DFT results

[DFT-r2SCAN] ZnY3S2 (space group Immm): intensity reflection coefficient at 450 nm = 41 %, intensity reflection coefficient at 550 nm = 47 %, intensity reflection coefficient at 633 nm = 47 %, intensity reflection coefficient at 650 nm = 47 %
[DFT-r2SCAN] Pt5ScSb (space group P4/mmm): intensity reflection coefficient at 450 nm = 64 %, intensity reflection coefficient at 550 nm = 67 %, intensity reflection coefficient at 633 nm = 63 %, intensity reflection coefficient at 650 nm = 63 %